Computed values

Formula  Space group  System  Method  Surface energy [J/m2]
GaPd$_2$Sr$_2$  Immm  (100) facet, 6.5 Å thick film  LDA  1.0